DFT results

Within hybrid DFT (HSE06), a Ge vacancy near the interface of pseudomorphic Si on Si0.75Ge0.25(001) (depth in Si₀.₇₅Ge₀.₂₅ = 7.5 Å relative to interface 1, first-shell neighbours 2×Ge, 2×Si) (remark: one site in one model; includes a wider rearrangement of the stack; this method missed its lab check) is found to have a defect level above the Si₀.₇₅Ge₀.₂₅ VBM for a change of charge from 0 to -1 with atoms frozen in the initial-state geometry of 0.64 eV, a relaxation energy after the vertical transition from charge 0 to -1 of 0.15 eV, a defect level above the Si₀.₇₅Ge₀.₂₅ VBM for a change of charge from -1 to 0 with atoms frozen in the initial-state geometry of 0.37 eV, a relaxation energy after the vertical transition from charge -1 to 0 of 0.12 eV and a mass-weighted distortion ΔQ (0/-1) of 3.2 amu^½ Å. interstitial O near the interface of SiO₂ on Si₀.₇₅Ge₀.₂₅(110) strained to Si (0.3-Å depth in Si₀.₇₅Ge₀.₂₅ relative to interface 1, 2 Si first neighbours at q = 0 versus 2 at q = -2) was studied in hybrid DFT (HSE06) (remark: one site in one model; one charge is only metastable; its rebonding leaves an atom further out short of a bond; this method missed its lab check), where its defect level above the Si₀.₇₅Ge₀.₂₅ VBM for a change of charge from -1 to -2 with atoms frozen in the initial-state geometry equals 1.15 eV, its relaxation energy after the vertical transition from charge -1 to -2 equals 0.23 eV, its defect level above the Si₀.₇₅Ge₀.₂₅ VBM for a change of charge from -2 to -1 with atoms frozen in the initial-state geometry equals 0.70 eV, its relaxation energy after the vertical transition from charge -2 to -1 equals 0.22 eV and its mass-weighted distortion ΔQ (-1/-2) equals 1.4 amu^½ Å. Ge_i near the HfO₂/SiO₂/Si₀.₇₅Ge₀.₂₅(001) interface (Si₀.₇₅Ge₀.₂₅ strained to Si) (1.4 Å into the amorphous SiO2 from interface 4, the lower (001) face of Si0.75Ge0.25 against SiO2, bonded to 3 O at charge +2, bonded to 1 H + 1 O + 2 Si at charge 0) was studied in hybrid DFT (HSE06) (remark: one site in one model; a metastable level; its depth differs with its charge; this method missed its lab check; includes rebonding), where its defect level above the Si₀.₇₅Ge₀.₂₅ VBM for a change of charge from +2 to +1 with atoms frozen in the initial-state geometry equals 0.99 eV, its relaxation energy after the vertical transition from charge +2 to +1 equals 0.90 eV and its mass-weighted distortion ΔQ (+2/+1) equals 43.0 amu^½ Å.